Simulation summary

r2SCAN+rVV10 run on C6H3CsN2O6 (P-1) finished: electron effective mass = 3.60 electron masses
r²SCAN run on trigonal NaTb(SO4)2·H2O (P3_121) finished: electron effective mass = 0.56 electron masses